Simulation summary

r²SCAN gives V3Ru4Ni intermetallic (space group I4/mmm, tetragonal) a lattice parameter along the a axis of 4.211 Å, a lattice constant c of 11.77 Å, a density ρ of 9.800 g cm⁻³, a ⟨d_NN⟩ of 2.503 Å and a minimum distance between any two atoms of 2.473 Å.
r²SCAN+D3(BJ) gives Mg(Ti)⁰ in magnesium titanium carbide (MgTi2C) (space group R-3m, rhombohedral) (28-atom cell) a mean density of states in a window of roughly ±0.4 eV centred on E_F of 0.523 states/eV per atom.
r²SCAN predicts that the (010) surface of BeZnS2 (space group Pmc21) (12.5 Å film) has an ionization potential (IP) of 6.26 eV.
PET-OMat-S+D3(BJ) (machine-learned potential) predicts that cesium lanthanum telluride (CsLaTe2) (space group R-3m, rhombohedral) has an average volume per atom of 42.2 Å^3/atom.
GGA-PBEsol predicts that SrAuZn3 intermetallic (space group I4mm, tetragonal) has a mean density of states in a window of roughly ±0.2 eV centred on E_F of 0.504 states/eV per atom, a Voigt–Reuss–Hill shear modulus of 19.88 GPa, an aggregate Young's modulus Y (VRH) of 54.17 GPa, an elastic stiffness coefficient c11 of 88.51 GPa, an elastic stiffness coefficient c12 of 42.12 GPa and an elastic stiffness coefficient c13 of 61.23 GPa.
r²SCAN gives V(O)⁰ (site 3 of 4) in TiHf2SiO8 (space group Cmm2, orthorhombic) (24-atom cell, from the pure elements) (remark: doubtful) an E_f of 6.10 eV.
DFT-LDA gives V(Sc)⁰ in LaScAl4 intermetallic (space group C2/m, monoclinic) (36-atom cell) a mean density of states in a window of roughly ±0.4 eV centred on E_F of 0.560 states/eV per atom.
DFT-LDA predicts that Zn2Mg2Se3Te (space group Cm, monoclinic) has a directional harmonic mean hole mass ⟨1/m_h*⟩⁻¹ of 0.310 mₑ.
HSE predicts that a neutral O interstitial in BaCuGa3 (space group I4mm) (25-atom cell, from the pure elements) (remark: doubtful: it includes the strain energy of another functional's geometry) has an E_f of -2.27 eV.
WC gives Ru(Nb)⁰ in YNb2Ru3 intermetallic (space group P4/mmm, tetragonal) (24-atom cell) a mean density of states in a window of roughly ±0.4 eV centred on E_F of 0.882 states/eV per atom.
r²SCAN gives the (10-10) surface plane of MgGdAg intermetallic (space group P-62m, hexagonal) (6.6 Å film) (remark: not the ground state; doubtful: the cell's symmetry or starting geometry may have kept it from a lower structure) a surface energy σ of 1.42 J/m^2.
r²SCAN+rVV10 gives Al(Co) in hcp Co (space group P63/mmc, hexagonal) (1 in 36) a substitution energy E_sub of -0.45 eV.
GGA-PBEsol predicts that V(Pb)⁰ (site 3 of 4) in Pb8S4Se3Te (space group P-1, triclinic) (32-atom cell) has a calculated widest gap in the density of states around E_F of 0.497 eV and a calculated HOMO-LUMO gap of 0.000 eV.
r²SCAN gives CaIr2SiGe (space group I4mm) a mean density of states in a window of roughly ±0.4 eV centred on E_F of 0.278 states/eV per atom.
HSE gives Ag2MgGeO4 (space group I-4, tetragonal) a calculated band gap E_g of 1.97 eV.
r²SCAN gives AlPtW4MoTi (space group Pm, monoclinic) a density ρ of 14.73 g cm⁻³, a ⟨d_NN⟩ of 2.540 Å, a lattice parameter along the a axis of 4.968 Å, a unit cell dimension b of 5.028 Å, a lattice constant c of 4.971 Å and a lattice angle β of the conventional cell of 90.10 °.
HISS gives the (10-10) surface plane of PtAu intermetallic (space group P63/mmc, hexagonal) (12.1 Å film) (remark: doubtful: it includes the strain energy of another functional's geometry) a surface energy σ of 1.16 J/m^2.
HISS predicts that Zr2PdAl3 intermetallic (space group R-3m, rhombohedral) has a mean density of states in a window of roughly ±0.4 eV centred on E_F of 0.587 states/eV per atom.
r²SCAN gives Sn(Si) in AlSiCN (space group P3m1, trigonal) (1 in 18) a substitution energy E_sub of 3.33 eV.
HSE predicts that V(Cs)⁰ in cesium uranium titanium telluride (CsUTiTe5) (space group Pmma, orthorhombic) (32-atom cell) has a total spin moment per cell of 8 Bohr magnetons and a max. atomic spin moment m_s of 2.065 Bohr magnetons.
MACE-MPA-0 (machine-learned potential) predicts that the (10-11) surface plane of tin bismuth phosphide (Sn4Bi2P) (space group R-3m, rhombohedral) (7.4 Å film) has a surface energy σ of 0.20 J/m^2.
GGA-PBEsol gives the (110) surface plane of HfPdAgIn intermetallic (space group F-43m, cubic) (4.7 Å film) a surface energy σ of 1.33 J/m^2.
mTASK gives a 2D sheet of HfSbS4 (space group C2/m, monoclinic) (1 layer) (remark: doubtful) an E_vac − E_F of 5.66 eV.
r²SCAN+D3(BJ)-ATM+SOC predicts that V(Ga)⁰ (next to 1 As and 3 Sb) in Ga4InAsSb4 (space group Cm, monoclinic) (30-atom cell, from the pure elements) (remark: doubtful: it includes the strain energy of another functional's geometry) has an E_f of 2.62 eV.